First-principles data

We ran r2SCAN on r2SCAN+rVV10 geometries on a Si atom (in C4H12NSi; bonded to 2 H and N, and to O of the surface) of the adsorbed product of the step O-H* + SiH2(NEt2)2 → O-SiH2(NEt2)* + HNEt2 on α-cristobalite SiO2(101) with 4.9 single silanols per nm² (coverage 0.61 per nm²) (remark: the product may have lower forms) and found that its Bader charge of Si (ground state) is 2.90 e, its Bader charge of Si (with the core hole, counting its charge) is 2.53 e and its adsorbate's gain of Bader electrons with the core hole (which overstates the charge transfer) is 0.23.

When an Al_Ti center in tetragonal perovskite BaTiO₃ (each chemical potential set to the energy per atom of the pure element) is calculated with r2SCAN with HSE06 band edges (remark: the perfect host is probably unstable at 0 K; not checked against measurements), the formation energy with Fermi level in mid gap is 2.42 eV and the most stable charge with Fermi level in mid gap is -1 e.

When an In atom (bonded to 6 O; 3.50 Å from the defect) at an O vacancy (charge 0; the missing O was bonded to 2 In and 2 Zn; nearest metals In at 1.7 Å, Zn at 1.8 Å, In at 2.4 Å, Ga at 3.0 Å and Zn at 3.5 Å) in InGaZnO₄ (amorphous) is calculated with LAK on r2SCAN geometries (remark: such values missed their lab check, which had only other elements; a learned potential made the glass; includes a lasting rearrangement of the glass), the quadrupole coupling C_Q of ¹¹⁵In is 264 MHz.

When the gas-phase dissociation Ir(O)H2⁺ → Ir(O)H⁺ + H is calculated with ωB97M-V//ωB97X-D3(BJ) (remark: not checked against measurements), the dissociation energy at 0 K is 3.13 eV.

When an O atom (bonded to 1 In and 2 Ga; 4.00 Å from the defect) at an O vacancy holding one H (charge +1; as H on metal; the missing O was bonded to 2 In and 1 Ga; nearest metals In at 2.0 Å, In at 2.1 Å, Ga at 3.0 Å, In at 3.3 Å and Zn at 3.3 Å) in amorphous InGaZnO_x (In/Ga/Zn molar ratio 1/2/1) is calculated with r2SCAN meta-GGA (remark: not checked against measurements; a learned potential made the glass; without the cell's charged background, about 0.2 eV higher per unit of positive charge; with the core hole its sign may differ), the initial-state O 1s binding-energy shift (relative to its element's mean in the defect-free film) is 0.07 eV and the initial-state O 1s binding-energy shift (relative to the same atom without the defect) is 0.09 eV.

We ran rev-vdW-DF2 on a substitutional S impurity at a lattice site 4.6 Å beneath the (110) surface of Ta and found that its height of S above the clean surface's top atoms is -5.04 Å, its displacement of S from the lattice site is 0.69 Å, its distance from S to the nearest Ta is 2.54 Å, its Bader charge of S is -1.17 e and its largest displacement of a host atom is 0.09 Å.

When the gas-phase dissociation ZnCpCl⁺ (rearranged) → ZnCp⁺ + Cl is calculated with ωB97M-V//ωB97X-D3(BJ) (remark: not checked against measurements), the dissociation energy at 0 K is 3.31 eV.

We ran r2SCAN+rVV10 on the reaction SiH2Cl2(g) → SiHCl2* + H* (dissociative adsorption; SiHCl2 goes to the Ge rest atom and H to the Ge adatom) at an adatom and the nearest rest atom (bare Ge and bare Ge) on clean Ge(111)-(2×2) adatom reconstruction (cell cross-section 1.66 nm² parallel to the surface) and found that its Si-Ge distance at the transition state (a bond that the reaction forms) is 2.49 Å, its H-Ge distance at the transition state (a bond that the reaction forms) is 1.92 Å, its Si-H distance at the transition state (a bond that the reaction breaks) is 1.61 Å and its lower bound on the transition state's imaginary frequency is 50 cm-1.

We ran RPBE on an Au_Al center in L12 Al₃Sc (space group Pm3̄m) (remark: not checked against measurements) and found that its lowest principal value of the elastic dipole (positive if it expands the crystal) is -0.8 eV, its middle principal value of the elastic dipole (positive if it expands the crystal) is 1.3 eV and its highest principal value of the elastic dipole (positive if it expands the crystal) is 1.3 eV.

We ran binary-encounter-Bethe (BEB) theory on Hartree-Fock orbitals with an ωB97M-V threshold on gaseous InHEt (name: ethylhydridoindium) (remark: not checked against measurements) and found that its electron-impact ionization rate coefficient (Maxwellian electrons, kT = 2 eV) is 8.1e-16 m³/s, its electron-impact ionization rate coefficient (Maxwellian electrons, kT = 3 eV) is 4.2e-15 m³/s, its electron-impact ionization rate coefficient (Maxwellian electrons, kT = 5 eV) is 2e-14 m³/s and its electron-impact ionization rate coefficient (Maxwellian electrons, kT = 10 eV) is 8.4e-14 m³/s.

We ran HISS on a dangling bond on twofold Si-coordinated N with H added near the Si₃N₄/Si(001) interface (at a depth of 0.7 Å in the Si from interface 1) (remark: one site in one model; shallow levels aren't counted; a lower structure may be missing; includes a wider rearrangement of the stack) and found that its stable charge with the Fermi level at the VBM of Si is 2 e and its stable charge with the Fermi level at the CBM of Si is 0.00 e.

We ran ωB97M-V//ωB97X-D3(BJ) on gaseous ZnMe2(NHMe2) (name: (dimethylamine)dimethylzinc) (remark: not checked against measurements) and found that its vertical ionization energy is 8.60 eV and its adiabatic ionization energy is 7.59 eV.

When (diisopropylamino)silane adsorbed on a full inhibitor layer of aniline (bound by aniline → C6H6N* + ½ H2; 1.9 per nm²) on bare Ru(0001) (1.57 nm² cell) is calculated with transition-state theory on rev-vdW-DF2//r2SCAN+rVV10 (remark: not checked against measurements; with estimated vibrations), the Arrhenius activation energy of molecular desorption (250 °C) is 2.84 eV, the log10 of the rate constant of molecular desorption in s⁻¹ (150 °C) is -15.8, the log10 of the rate constant of molecular desorption in s⁻¹ (250 °C) is -9.3 and the log10 of the rate constant of molecular desorption in s⁻¹ (350 °C) is -4.9.

We ran RPBE-D3//r2SCAN+rVV10 on CHF3 adsorbed on β-Si3N4(0001) with 6.0 OH and 6.0 NH per nm² (coverage 0.67 per nm², intact) (remark: not checked against measurements; the surface is metastable, as it has a lower form) and found that its adsorption energy (negative if bound) is -0.21 eV.

We ran r2SCAN on r2SCAN+rVV10 geometries on the reaction Si-Si + NH3 → Si-NH2 + H-Si of one molecule with one Si-Si bond in amorphous SiOₓ with x = 1.5 (modelled as Si44O66) (at one 2.42 Å bond picked for a low transition state, with the attacked Si bonded to 2 O and 2 Si, and the leaving Si to 2 O and 2 Si at angles of 101°, 105° and 125° to the bond) (remark: barely checked against measurements; the glass is a bond-switching model; other bonds change too; probably about 0.2 eV too low, to judge by coupled cluster on molecules; includes the molecule's move from another atom, where it may react more easily; the search may have missed a lower form) and found that its activation barrier (from the molecule's lowest state beside the bond) is 2.08 eV.

When the reaction CH3CC* → CH3C* + C* on Si-terminated Mo3Si(110) is calculated with optB88-vdW//rev-vdW-DF2 (remark: not checked against measurements), the reaction energy (each species adsorbed separately) is 0.91 eV.